LDA on r2SCAN+rVV10 geometries predicts that a freestanding (100)-oriented tetragonal ZrO₂ (P42/nmc) thin film with a thickness of 8 cation layers (3 oxygen per 37 Å² of each face exchanged for 2 fluorine apiece, indices for lattice parameters 3.6, 3.6 and 5.2 Å) (remark: not checked against measurements; it may have no barrier to the lower form; only metastable) has a surface energy σ (mean of both faces, relative to the crystal and free HF and H2O at 0 K) of -0.83 J/m^2, a ΔE vs. bulk m-phase (P21/c) and free HF and H₂O at 0 K of -187.7 meV per cation and an absolute value of the vacuum-level discontinuity across the film of 0.11 eV.

r2SCAN+rVV10 gives a freestanding (101)-oriented tetragonal Hf₀.₅Zr₀.₅O₂ (P42/nmc) thin film with a thickness of 5 cation layers (indexing cell: 3.6 × 3.6 × 5.2 Å, cation order: alternating Hf/Zr planes, HF coverage: 1 per 45 Å² cell on each face) (remark: not checked against measurements) a surface energy σ (mean of both faces, relative to the crystal and free HF at 0 K) of 0.65 J/m^2, a relative energy (references: bulk monoclinic P21/c and free HF, 0 K) of 277.1 meV per cation, an energy of the parent bulk crystal relative to the bulk monoclinic (P21/c) phase of 94.9 meV per cation and an adsorption energy per HF relative to the bare film (negative if favorable) of -2.419 eV.

r2SCAN on r2SCAN+rVV10 geometries predicts that a free-standing (110) film of 8 cation layers cut from monoclinic (P21/c) HfO2 (with 3 HF taken up on each face per 38 Å² cell) (remark: not checked against measurements) has a surface energy σ (mean of both faces, relative to the crystal and free HF at 0 K) of -0.97 J/m^2, a relative energy (references: bulk monoclinic P21/c and free HF, 0 K) of -287.6 meV per cation and an adsorption energy per HF relative to the bare film (negative if favorable) of -2.077 eV.